[PBEsol] alpha-Zr (P6_3/mmc, No. 194), (10-10) surface plane, 11.0 Å thick: surface energy per unit area = 1.83 J/m² [lab value: Zr (α (hcp), P63/mmc): mean surface energy = 1.9 J/m²]
[PBE] In2CO (P3m1, No. 156), (11-20) surface plane, 3.7 Å thick: surface energy per unit area = 0.71 J/m²
[vdW-DF-C09] LaCoSi (P4/nmm, No. 129), (100) surface plane, 10.1 Å thick (remark: doubtful: it includes the strain energy of another functional's geometry): surface energy per unit area = 1.55 J/m²
[PET-OMAD-S (machine-learned potential)] TiW3 (Cmmm, No. 65), (010) surface plane, 4.5 Å thick: surface energy per unit area = 2.95 J/m²
[r2SCAN+D3(BJ)+SOC] rock salt LuS (Fm-3m, No. 225), (001) surface plane, 13.3 Å thick (remark: doubtful: it includes the strain energy of another functional's geometry): surface energy per unit area = 0.85 J/m²
[MACE-MPA-0 (machine-learned potential)] Fe2GeS2Se (Pc, No. 7), (010) surface plane, 5.6 Å thick: surface energy per unit area = 0.92 J/m²
[PET-OMat-S (machine-learned potential)] Bi2Pd (I4/mmm), (100) surface, 6.7 Å film: surface energy per unit area = 0.46 J/m²
[r2SCAN] Fe2CoPt (Immm, No. 71), (010) surface plane, 4.3 Å thick (remark: doubtful: it includes the strain energy of another functional's geometry): surface energy per unit area = 2.04 J/m²
[PBEsol] NbCoPb (F-43m, No. 216), (110) surface plane, 4.2 Å thick: surface energy per unit area = 1.76 J/m²
[revPBE] sudburyite (PdSb) (P63/mmc), (11-20) surface, 4.1 Å film (remark: doubtful: it includes the strain energy of another functional's geometry): surface energy per unit area = 0.55 J/m²
[r2SCAN] CoAgCu (P3m1, No. 156), (11-20) surface plane, 4.0 Å thick (remark: not the ground state; doubtful: it includes the strain energy of another functional's geometry): surface energy per unit area = 1.42 J/m²
[PBEsol+D3(BJ)] CdZnS2 (R3m), (11-20) surface, 6.0 Å film (remark: doubtful: it includes the strain energy of another functional's geometry): surface energy per unit area = 0.66 J/m²
[r2SCAN] GaAlS3 (C2/m), (001) surface, 6.8 Å film: surface energy per unit area = 0.68 J/m²
[SevenNet-l3i5+D3(BJ) (machine-learned potential)] wurtzite ZnO, (10-10) surface plane, 5.7 Å thick: surface energy per unit area = 1.08 J/m²
[PBE] ZrSiS (P4/nmm, No. 129), (100) surface plane, 5.3 Å thick (remark: doubtful: it includes the strain energy of another functional's geometry): surface energy per unit area = 1.73 J/m²
[PBEsol] MnFeCo (I4mm), (100) surface, 7.0 Å film: surface energy per unit area = 2.77 J/m²
[PBEsol] CsCaBr3 (P63/mmc), (10-10) surface, 13.4 Å film: surface energy per unit area = 0.07 J/m²
[PBEsol] rock salt TiN, (001) surface plane, 4.2 Å thick: surface energy per unit area = 1.58 J/m²
[PET-MAD-S 1.6 (machine-learned potential)] β-Sn (I41/amd), (110) surface, 6.3 Å film: surface energy per unit area = 0.57 J/m² [lab value: Sn (I41/amd): mean surface energy = 0.685 J/m² (solid-vapour, at the melting point)]
[LDA] RbC8 (P6/mmm, No. 191), (10-10) surface plane, 4.3 Å thick: surface energy per unit area = 2.49 J/m²
[PET-OMat-S (machine-learned potential)] Pb5S3SeTe (R3m, No. 160), (11-20) surface plane, 4.3 Å thick: surface energy per unit area = 0.17 J/m²
[PET-OMat-S (machine-learned potential)] D023 TiAl3, (100) surface plane, 3.9 Å thick: surface energy per unit area = 1.61 J/m²
[LDA] Y2O3 (R-3c, No. 167), (0001) surface plane, 10.0 Å thick (remark: doubtful: it includes the strain energy of another functional's geometry): surface energy per unit area = 1.69 J/m² [lab value: Y2O3 (cubic, Ia-3): mean surface energy = 1.66 J/m² (surface enthalpy)]
[SevenNet-0 (machine-learned potential)] TlBiTe2 (R-3m), (10-10) surface, 5.3 Å film: surface energy per unit area = 0.15 J/m²